Simulation summary

Formula & System & Functional & Remark & Result \\
\hline
F adsorbed on clean Si(111)-2×2 (adatom and rest-atom structure), 1.3 atoms/nm² & reaction HF(g) → F(surface) + 1/2 H2(g), cell area 1.53 nm² & rev-vdW-DF2//r²SCAN+rVV10 & r2SCAN+rVV10 missed its lab check on metals & avg. reaction energy, zero to current coverage -1.82 eV \\
Ge(111), with one Cl on each top Ge atom, after adsorbing 1.6 O per nm² & reaction 1/2 O2(g) → O(surface), 1.25 nm² cell & rev-vdW-DF2//r²SCAN+rVV10 & r2SCAN+rVV10 missed its lab check on metals; a rebuilt layer, which a real surface needn't reach & avg. reaction energy, zero to current coverage -1.76 eV; interval-averaged reaction energy (coverage from 0.8/nm² to the current coverage) -2.13 eV \\
rearranged form of hydroxylated tetragonal SrTiO3(001), SrO-ended, with OH that bridge two Sr and lattice OH, after replacing 1.7 OH per nm² by Cl & reaction OH(surface) + 1/2 Cl2(g) → Cl(surface) + 1/2 O2(g) + 1/2 H2(g), 1.21 nm² cell & r²SCAN+rVV10 & not checked against measurements & avg. reaction energy, zero to current coverage 0.44 eV \\
initially unpassivated cubic TaN(100) with oxygen adsorbed to an areal density of 7.8 atoms/nm² & reaction H2O(g) → O(surface) + H2(g), cell area 0.77 nm² & rev-vdW-DF2//r²SCAN+rVV10 & not checked against measurements; a rebuilt layer, which a real surface needn't reach; r2SCAN+rVV10's magnetism here may be an artefact; the starting surface has a lower form & avg. reaction energy, zero to current coverage -1.71 eV \\
Ag(100) slab, initially bare, with F surface coverage of 12.0 atoms per square nanometre & reaction F(g) → F(surface), cell area 1.33 nm² & r²SCAN+rVV10 & this method missed its lab check; a rebuilt layer, which a real surface needn't reach & avg. reaction energy, zero to current coverage -3.58 eV \\
initially bare 4H-SiC(11-20), after adsorbing 1.9 F per nm² & reaction 1/2 F2(g) → F(surface), 1.07 nm² cell & rev-vdW-DF2//r²SCAN+rVV10 & r2SCAN+rVV10 missed its lab check on metals & avg. reaction energy, zero to current coverage -4.40 eV \\
initially bare Rh(111), after adsorbing 1.3 Cl per nm² & reaction Cl(g) → Cl(surface), 0.75 nm² cell & RPBE//r²SCAN+rVV10 & r2SCAN+rVV10 missed its lab check; its electronic state is in doubt; r2SCAN+rVV10's magnetism here may be an artefact & avg. reaction energy, zero to current coverage -2.93 eV \\
rearranged form of bare C54-TiSi$_{2}$(001), after adsorbing 5.1 O per nm² & reaction O(g) → O(surface), cell area 1.57 nm² & RPBE//r²SCAN+rVV10 & not checked against measurements; a rebuilt layer, which a real surface needn't reach & avg. reaction energy, zero to current coverage -6.44 eV \\
initially bare α-quartz SiO2(0001), closed by siloxane bridges, after replacing 3.5 O per nm² by S & reaction O(surface) + H2S(g) → S(surface) + H2O(g), cell area 1.44 nm² & HSE06//r²SCAN+rVV10 & not checked against measurements & avg. reaction energy, zero to current coverage 1.28 eV; interval-averaged reaction energy (coverage from 2.8/nm² to the current coverage) 0.89 eV \\
initially bare β-Si3N4(10-10), after adsorbing 6.8 HBr per nm² & reaction HBr(g) → HBr(surface, split or whole), 1.32 nm² cell & r²SCAN+rVV10 & not checked against measurements; a rebuilt layer, which a real surface needn't reach & avg. reaction energy, zero to current coverage -2.66 eV; interval-averaged reaction energy (coverage from 4.5/nm² to the current coverage) -0.63 eV \\
GaN (0001) slab carrying 0.75 F per top Ga plus 1.0 adsorbed HF per nm² & reaction HF(g) → HF(surface, split or whole), cell area 1.05 nm² & r²SCAN+rVV10 & not checked against measurements; the polar slab has an unscreened field & avg. reaction energy, zero to current coverage -1.32 eV \\
initially clean monoclinic WO$_{3}$(001) with 3.7 × 10¹⁴ O atoms per cm² replaced, each by 2 Br atoms & reaction O(surface) + 2 HBr(g) → 2 Br(surface) + H2O(g), cell area 1.08 nm² & r²SCAN+rVV10 & not checked against measurements & avg. reaction energy, zero to current coverage -0.89 eV; interval-averaged reaction energy (coverage from 2.8/nm² to the current coverage) -1.21 eV \\